Computed values

rutile SnO2 (space group P42/mnm), tin-site cobalt, charge -1, spin 2, about D2h symmetry, nucleus: Sn with 6 O at 2.05 to 2.09 Å, 3.68 Å from the atom with the most spin, mean of 4 alike by PBEsol on HSE06 geometries (remark: the isotropic part lacks core polarization) → isotropic ¹¹⁹Sn hyperfine coupling a -31.1 MHz, axial ¹¹⁹Sn hyperfine coupling b (A∥ = a + 2b) -1.65 MHz